Simulation summary

* amorphous In-Zn-O with In:Zn = 1:5, O atom (bonded to 1 In and 3 Zn; to 2 In and 2 Zn without the defect; 2.80 Å from the defect) at an O vacancy holding one H (charge -1; as H on metal; the missing O was bonded to 2 In and 1 Zn; nearest metals In at 1.7 Å, Zn at 1.8 Å, In at 2.6 Å, Zn at 2.8 Å and In at 3.0 Å): r2SCAN (remark: such values missed their lab check; a learned potential made the glass; it may ionize in a larger cell; metals trap two of the electrons, and in HSE06 such forms are almost never as stable as charge +1) ¹⁷O C_Q 2.24 MHz, quadrupole asymmetry parameter η 0.47
* c-indium oxide, Mo_In–V_In pair, charge 0, on the In site with 6 O at 2.18 Å and the In site with 6 O at 2.13 to 2.23 Å, atom: In with 6 O at 2.09 to 2.62 Å, 3.4 Å from the defect: HSE06 ΔSCF on r2SCAN geometries (remark: such values missed their lab check, which had only other elements) In 3d core-level shift relative to the same site in the perfect crystal 0.05 eV, In 3d BE shift referenced to the mean over In sites in the pristine host 0.06 eV
* amorphous indium gallium zinc oxide with an atomic ratio of In:Ga:Zn = 2:1:1, O atom (bonded to 4 In; 2.69 Å from the defect) at interstitial H (charge -1; as a hydroxyl; nearest metals Zn at 2.6 Å, In at 2.7 Å, In at 3.0 Å, In at 3.1 Å and In at 3.1 Å): LAK on r2SCAN geometries (remark: such values missed their lab check; a learned potential made the glass; metals trap two of the electrons, and in HSE06 such forms are almost never as stable as charge +1; includes a lasting rearrangement of the glass) ¹⁷O C_Q 3.10 MHz
* reduction of [TiOF3(OH)]²⁻ by e⁻ and H⁺ to [TiF3(OH)2]²⁻ in water: ωB97M-V/SMD//B3LYP-D4 with no outer waters (remark: this method missed its lab check; the method's mean absolute error on like measurements is 0.49 V) E⁰ vs. standard hydrogen electrode -0.64 V
* interstitial F at the Σ11 (113)[1-10] symmetric tilt grain boundary in fluorite CoSi2, Γ = 1/0.94 atoms/nm²: r2SCAN (remark: not checked against measurements; it's nearly two separate defects in one place) segregation energy from its most stable form, which pushes one Co off its site into an interstice, in bulk CoSi2 (negative if bound) (most stable site) -1.76 eV
* niobium trialuminide (space group I4/mmm), N_i–V_Nb pair, TiAl3 prototype, Pearson symbol tI8: LAK + defect scattering theory (remark: not checked against measurements; only the initial slope, as a whole at.% may add far less) average residual resistivity per at.% over crystal directions, dilute limit 154 μΩ cm per at.%
* wurtzite aluminum nitride, Ir_Al, charge -2, spin 1, about C3v symmetry, nucleus: Al with 4 N at 1.82 to 1.91 Å, 3.48 Å from the atom with the most spin, mean of 3 alike: DD-PBE0 on HSE06 geometries (remark: the isotropic part lacks core polarization) isotropic ²⁷Al HFCC -2.53 MHz, axial part b of the aluminum-27 hyperfine interaction (A∥ = A_iso + 2b) 0.32 MHz
* a-InGaZnO4 model prepared by cooling at 3 K/ps, Zn atom (bonded to 4 O; 3.76 Å from the defect) at an O vacancy holding one H (charge -1; as H on metal; the missing O was bonded to 3 Ga; nearest metals Ga at 1.7 Å, Ga at 2.0 Å, Ga at 2.2 Å, Ga at 3.0 Å and Zn at 3.3 Å): LAK on r2SCAN geometries (remark: such values missed their lab check; a learned potential made the glass; metals trap two of the electrons, and in HSE06 such forms are almost never as stable as charge +1) C_Q (e²qQ/h) of ⁶⁷Zn 13.8 MHz
* reaction MoH2Cp2* → MoHCp2* + H* on Si-terminated tetragonal MoSi2(112) precovered with 7.3 H per nm², in-plane cell area 1.65 nm²: harmonic transition-state theory on RPBE//rev-vdW-DF2 (remark: the surface itself rearranges; any barrier to entering the layer is left out; may be too fast, as any rise to the separated fragments isn't counted) base-10 logarithm of the reaction probability per incident gas molecule at 300 °C, if not blocked by the layer -11.1
* Ir(111) (clean), band of the symmetric Ru-O stretch of O bonded to Ir and Ru (one mode per cell) at the reacting site after the step RuO4 → RuO3* + O*, in-plane cell area of 1.0 nm²: r2SCAN+rVV10 (remark: not checked against measurements; the product may have lower forms) per-cell infrared absorption intensity for light polarized normal to the surface 2.0 km/mol
* HfO2 (space group Pca21), Zr on Hf's site next to Zr on Hf's site, charge -1, spin 1/2, about C1 symmetry: HSE06 (remark: the electron may be partly the host's own) summed spin population Σρ(Hf) 0.09 electrons, summed spin population Σρ(O) 0.31 electrons, summed spin population Σρ(Zr) 0.60 electrons
* amorphous indium gallium zinc oxide with an atomic ratio of In:Ga:Zn = 1:1:4, O atom (of a hydroxyl; neighbours Zn at 2.03 Å (which has 4 O), Zn at 2.12 Å (5 O), In at 2.14 Å (5 O); H at 0.995 Å; 1.0 Å from the defect) at interstitial H (charge +1; as a hydroxyl; nearest metals Zn at 2.4 Å, Zn at 2.4 Å, Zn at 2.4 Å, Zn at 2.6 Å and In at 2.7 Å), broadening width 1 eV, energies corrected to reproduce the experimental peak in ZnO: r2SCAN with half a core hole (remark: such values missed their lab check; a learned potential made the glass; includes a lasting rearrangement of the glass) O K-edge absorption onset at a cross section of 0.25 Mb 533.07 eV, intensity-weighted mean energy of the O K-edge absorption (528–548 eV) 540.47 eV, 1st peak energy in O K-XANES (of 2 peaks) 541.5 eV, O K-edge XAS peak position (peak 2 of 2) 545.2 eV